Calculated properties

| Compound | Symmetry | Case | Theory | Remark | Result | experimental value |
|---|---|---|---|---|---|---|
| La$_2$PdSiO$_6$ | Pnma | - | r²SCAN | - | formation energy from the elements -2.85 eV per atom | - |
| Au$_3$HSe$_2$O$_8$ | P$\bar{1}$ | - | r²SCAN | - | formation energy from the elements -0.36 eV per atom | - |
| MgB$_{12}$H$_9$ | P$\bar{3}$m1 | - | r2SCANh | - | theoretical minimum direct band gap 5.34 eV; density 1.17 g/cm^3; energy above the convex hull of competing phases -32 meV/atom | - |
| InTiN$_2$ | R3m | - | r²SCAN | - | theoretical band gap 0.00 eV | - |
| GeTeS | Cc | - | r2SCAN+rVV10 | - | density 4.40 g/cm^3; energy above the convex hull of competing phases 39 meV/atom; cohesive energy E$_c$ 3.40 eV per atom | GeTeS (β): density 4.7 g/cm³ (after shock compression) |
| MgRu2Te5 | P21/c | - | r2SCAN+rVV10 | - | formation energy from the elements -0.51 eV per atom | - |
| Ba$_2$Al$_2$Te$_5$ | Aea2 | - | r²SCAN | - | theoretical minimum direct band gap 2.24 eV | - |
| SrSnO$_2$ | Pca2$_1$ | - | r²SCAN | - | formation energy from the elements -2.27 eV per atom | - |
| Zn$_2$FeScO$_5$ | P6$_3$/mmc | - | r2SCAN+U | - | theoretical band gap 2.28 eV | - |
| HoOBr | P4/nmm | start: r²SCAN | GW (G0W0 from r2SCAN) | 4f levels left out | theoretical band gap 6.73 eV | - |
| Hg2CdTe2S | Cmc21 | (010) surface | r2SCAN+rVV10 | - | surface energy 0.30 J m⁻² | - |
| V$_3$Pd$_5$Cu | Imm2 | - | r²SCAN | - | modulus of rigidity 76 GPa; Young's modulus of elasticity 198 GPa | - |